Computed values

With LAK, we obtain for Sr2TiOsO6 (space group Fm-3m) a N(E) within ~0.2 eV of E$_{F}$ of 0.562 states/eV per atom.
With r²SCAN, we obtain for Ba2SrRuO6 (space group I4/m) a N(E) within ~0.2 eV of E$_{F}$ of 0.473 states/eV per atom, a spin polarization around the Fermi energy of 100 % and a largest atomic spin magnetic moment of 1.405 μ_B.
With LDA, we obtain for cubic FeSi$_{2}$Ti (space group Fm$\bar{3}$m) a N(E) within ~0.2 eV of E$_{F}$ of 1.064 states/eV per atom, an average v$_{F}$ of 2.375 10⁵ m/s, a spin polarization around the Fermi energy of 58.28 % and a largest atomic spin magnetic moment of 0.837 μ_B.
With OFR2, we obtain for B19 IrW (space group Pmma) (uniaxial [001] strain of -1.2%) a N(E) within ~0.2 eV of E$_{F}$ of 0.600 states/eV per atom and an average v$_{F}$ of 5.605 10⁵ m/s.
With HSE03, we obtain for cubic CoV$_{3}$ (space group Pm$\bar{3}$n) (uniaxial [110] strain of +1%) (remark: doubtful: the average over energy may be far from the value at the Fermi level itself, and can even change the other way) a N(E) within ~0.2 eV of E$_{F}$ of 0.404 states/eV per atom.
With r²SCAN+rVV10, we obtain for orthorhombic N$_{3}$Nb$_{3}$Ti (space group Immm) a N(E) within ~0.2 eV of E$_{F}$ of 0.434 states/eV per atom.
Calculations on monoclinic Cr$_{2}$PdTe$_{4}$ (space group C2/m) (constrained to the PdTi$_{2}$Te$_{4}$ lattice) with rMS-RPBEl yield a N(E) within ~0.2 eV of E$_{F}$ of 0.448 states/eV per atom, a spin polarization around the Fermi energy of 10.93 % and a largest atomic spin magnetic moment of 3.061 μ_B.
With r²SCAN, we obtain for tetragonal Nb$_{8}$Rh (space group I4/mmm) a N(E) within ~0.2 eV of E$_{F}$ of 0.844 states/eV per atom.
Calculations on GaCoF6 (space group R-3) (-0.75% uniaxial strain along [0001]) with PBEsol yield a N(E) within ~0.2 eV of E$_{F}$ of 0.767 states/eV per atom, a spin polarization around the Fermi energy of -100 %, a largest atomic spin magnetic moment of 3.111 μ_B, an elastic strain energy of 0.221 meV/atom and a uniaxial stress (tension positive) of -0.670 GPa.
Calculations on tetragonal Au$_{2}$MnPt (space group P4/mmm) with PBEsol (remark: not the ground state) yield a N(E) within ~0.2 eV of E$_{F}$ of 0.243 states/eV per atom, an average v$_{F}$ of 6.273 10⁵ m/s, a spin polarization around the Fermi energy of -19.37 %, a largest atomic spin magnetic moment of 4.071 μ_B, a MAE per unit volume (positive for easy-axis anisotropy) of 0.806 MJ/m³ and a local orbital moment on the most magnetic species of 0.011 μ_B.
Calculations on trigonal As$_{2}$In$_{3}$Sb (space group P$\bar{3}$m1) (uniaxial [0001] strain of +2.4%) with HSE06 yield a N(E) within ~0.2 eV of E$_{F}$ of 0.354 states/eV per atom.
With PBEsol, we obtain for orthorhombic Nb$_{2}$Pd$_{3}$Pt (space group Pmm2) (+0.75% isotropic strain within the (100) plane) a N(E) within ~0.2 eV of E$_{F}$ of 0.605 states/eV per atom, an elastic strain energy of 2.083 meV/atom and a ⟨σ$_{∥}$⟩ (tension positive) of 3.051 GPa.